Calculated properties

ZrSeS, freestanding sheet by DFT-PBEsol → lattice constant a 3.686 Å, mean distance to the nearest neighbour 2.588 Å, height between the outermost atoms 3.021 Å, mean distance from S to its 3 nearest neighbours 2.541 Å
KBiHf2O6 in Amm2, No. 38 by DFT-PBEsol → theoretical band gap 3.52 eV
Cu2NCl in C2 by revPBE → mean Fermi velocity 2.231 10⁵ m/s
W2MoSi6 in C222, No. 21 by HSE03 → theoretical smallest direct gap 0.876 eV